DFT results

Compound	Space group	Functional	States at the Fermi level [per eV per atom]
MoPd6Pt	Amm2, #38	DFT-r2SCAN	0.82